When the (1 1 0) surface of monoclinic tantalum niobium carbide (Ta$_4$Nb$_2$C$_5$) in C2/m (13.5 Å film) is calculated with r2SCAN, the density of states within about 0.2 eV of the Fermi level is 0.395 states/eV per atom.